DFT results

crystal & symmetry & system & method & remark & ⁴⁷Ti anisotropic hyperfine coupling b (A∥ = a + 2b) [MHz] \\
\hline
rutile titanium dioxide & P4_2/mnm & Al_{Ti}–H_{i} center, charge -1, spin 1/2, about C1 symmetry, nucleus: Ti with 6 O at 1.87 to 2.05 Å, 2.89 Å from the atom with the most spin & DD-PBE0 on HSE06 geometries & hardly checked against measurements for such a metal; the orbital term is left out, and may be large & -1.33 \\